{"compound": "Na₂CdSnSe₂S₂", "space_group": "C2", "method": "DFT-LDA", "remark": "doubtful: it includes the strain energy of another functional's geometry", "energy of mixing from Na2CdSnS4 and Na2CdSnSe4 in the I-4 structure [meV/atom]": 1.503}
{"compound": "Na₂CdSnSe₃S", "space_group": "P1", "method": "HSE06 hybrid DFT", "remark": "doubtful: it includes the strain energy of another functional's geometry", "energy of mixing from Na2CdSnS4 and Na2CdSnSe4 in the I-4 structure [meV/atom]": 1.128}